First-principles data

Q: What does r2SCAN give for P substituting for N (6-fold site) in SrN (space group C2/m) (1 in 16)?
A: The substitution energy is -0.33 eV.

Q: What does PBEsol give for substitutional B on the C site in hexagonal Ti4AuZnC2 (space group P-6m2, No. 187) (1-in-8 replacement)?
A: The substitution energy is 1.43 eV.

Task: estimate the r2SCAN result for substitutional S on the O site (site 5 of 6) in triclinic Bi2Ti4O11 (space group P-1, No. 2) (1-in-22 replacement).
Answer: substitution energy 4.18 eV

Q: What does mBEEF give for substitutional Si on the P site in tetragonal AgIn3P2Te2 (space group P-4m2, No. 115) (1-in-8 replacement)?
A: The substitution energy is 1.28 eV.